Calculated properties

rev-vdW-DF2 run on SiH2Cl2 adsorbed on Ru(0001)-(2×2)-O with 0.25 ML O in hcp hollows, molecularly adsorbed at 0.99 per nm² (remark: at best metastable, as a reacted form is lower in r2SCAN+rVV10) finished: shortest adsorbate–surface Cl–Ru distance = 2.56 Å